Simulation summary

Task: estimate the PBEsol result for Au10Co2InSn3 in #8 (spins ferromagnetic).
Answer: lattice parameter along the a axis 10.64 Å, lattice parameter b 8.928 Å, unit-cell edge length c 7.737 Å, volumetric mass density 15.14 g/cm3, mean nearest-neighbour (NN) spacing 2.758 Å and ∠(a, c) of the conventional cell 130.2 °

Q: What does HSE06 give for Al3Ge3Ir2Rh4 in #47?
A: The formation enthalpy is -0.8 eV atom⁻¹.